DFT results

formula; case; theory; remark; result
extra O atom at an interstitial site near the amorphous ZrO2/amorphous SiO2 interface; 0.6 Å deep in the amorphous ZrO2 measured from interface #1, number of bonds: 2 to O for charge +2 e, 2 to Si and 1 to Zr for charge -2 e; r²SCAN; "one site in one model; a metastable level in HSE06; includes a wider rearrangement of the stack; the defect moves or rebonds away from this site; not converged with the cell's size; an unsure charge correction; its depth differs with its charge; the same calculation in HSE06 missed its lab check"; transition level above valence band of amorphous ZrO2 (-1/-2) 0.10 eV
O-vacancy complex with 2 N in place of 2 neighboring O, near the interface between amorphous ZrO2 and the amorphous Al2O3 beneath it; depth in a-Al2O3 = 0.1 Å, relative to interface 1; HISS; "one site in one model; a metastable level in HSE06; involves a charge at which two N have bonded as N2 or its anion; a nearby site is lower; a lower state of another sort isn't counted; the defect moves or rebonds away from this site; includes a wider rearrangement of the stack; the same calculation in HSE06 missed its lab check"; transition level above valence band of amorphous ZrO2 (+2/+1) 4.36 eV